Calculated properties

Within r2SCAN on r2SCAN+rVV10 geometries, a surface Ru atom (bonded to 9 Ru, and to 2 C of the adsorbate; 0.1 Å above the adsorbate-free surface's top heavy atom) beside intact adsorbed acetylacetone (enol) on bare Ru(0001) (coverage 0.99 per nm²) is found to have a ground-state partial charge on Ru from Bader analysis of 0.07 e and a Bader atomic charge q(Ru) in the core-hole final state, hole charge counted of -0.21 e.